Simulation summary

crystal; space group; method; compression modulus [GPa]; experiment
Sm2Hf2O7; Fd-3m; DFT (r2SCAN); 184; -
AlAcO3; Pm-3m, #221; DFT (r2SCAN); 203; -
PdPtCu; P3m1; DFT (r2SCAN); 207; -
Nd4Ti3O12; R-3; DFT (r2SCAN); 175; -
Hf2Ga3Bi; Cmcm, #63; DFT (r2SCAN); 102; -
Mg3TeO6; R3, #146; DFT (r2SCAN); 151; -
ZrGa2Al; I-4m2, #119; DFT (r2SCAN); 111; -
layered LiCoO2; -; DFT (r2SCAN); 164; bulk modulus 149 GPa
K2SnO3; Pnma, #62; DFT (r2SCAN); 52; -